Calculated properties

We ran r²SCAN+rVV10 shifted to the HSE06 gap on monoclinic AlCs2BSe4 [C2] and found that its refractive index at 589 nm normal to the bc plane is 2.07, its refractive index n along [010] at λ = 589 nm is 2.07 and its refractive index along the c axis at 589 nm is 2.22.

We ran r²SCAN on tetragonal PuCa2NaF8 [I4/mmm] and found that its density-of-states mass of conduction electrons is 20 m₀, its conduction-band effective DOS at room temperature is 2.2e+21 cm^-3, its splitting between the lowest CB and the next like-spin CB is 0.40 eV, its spin splitting between the conduction band edges is 1.53 eV, its valence band DOS mass is 21 m₀ and its effective density of states for holes at room temperature is 2.4e+21 cm^-3.

When TlCaO2Cl [P21/m] is calculated with r²SCAN, the calculated smallest direct band-gap energy E_g,dir is 2.62 eV and the calculated energy gap including spin-orbit interaction is 2.27 eV.

We ran r²SCAN on orthorhombic ZnMgCsF6 [Imma] and found that its mean Zn spin moment together with the spin it induces in its surroundings is 1 μ_B.

When orthorhombic PaPdRbS3 [Cmcm] is calculated with r²SCAN+rVV10, the energy above the convex hull is 0.0 meV atom⁻¹, the E_coh per atom is 5.15 eV/atom, the mass density is 5.93 g/cc and the formation energy per atom including spin-orbit coupling is -1.589 eV/atom.

We ran r²SCAN on cubic ordered Mg0.125Zn0.875 [Fm-3m] and found that its shortest Mg–Zn bond length is 2.77 angstrom and its shortest Zn–Zn distance is 2.77 angstrom.

We ran r²SCAN on hexagonal ZnKSF [P6_3mc] and found that its enthalpy of formation is -1.9 eV/atom.

When monoclinic SnIn4Zn [P2_1/c] is calculated with r²SCAN, the enthalpy of formation is 0.1 eV/atom.